First-principles data

Calculations on MoO2Cl2 adsorbed on a full inhibitor layer of octylphosphonic acid (bound by OctPO3H2 → OctPO3H2*; 4.5 per nm²), less one molecule per cell, on a-Al$_{2}$O$_{3}$ (7.2 OH/nm²) (supercell area of 1.11 nm²) with transition-state theory on r²SCAN+rVV10 (remark: not checked against measurements; one patch of a glass that a learned potential made; the reference layer relaxed to a lower form; the slab has a lower form; with estimated vibrations) yield an Arrhenius activation energy of molecular desorption at 400 °C of 0.85 eV, a log10(ν$_{des}$ / s⁻¹) for desorption of the intact molecule at 400 °C of 17.3, a lg(k$_{des}$/s⁻¹), molecular desorption, T = 250 °C of 9.0, a lg(k$_{des}$/s⁻¹), molecular desorption, T = 400 °C of 10.9 and a lg(k$_{des}$/s⁻¹), molecular desorption, T = 550 °C of 12.0.

Calculations on (ethylcyclopentadienyl)(pyrrolyl)ruthenium adsorbed on a full inhibitor layer of bis(dimethylamino)dimethylsilane (bound by SiMe2(NMe2)2 → SiC4H12N* + C2H6N*; 1.1 per nm²), less one molecule per cell, on pristine (100) surface of TiN (supercell area of 1.78 nm²) with transition-state theory on rev-vdW-DF2//r²SCAN+rVV10 (remark: not checked against measurements; with estimated vibrations) yield an Arrhenius activation energy of molecular desorption at 250 °C of 2.39 eV, a lg(k$_{des}$/s⁻¹), molecular desorption, T = 150 °C of -10.5, a lg(k$_{des}$/s⁻¹), molecular desorption, T = 250 °C of -5.1 and a lg(k$_{des}$/s⁻¹), molecular desorption, T = 350 °C of -1.4.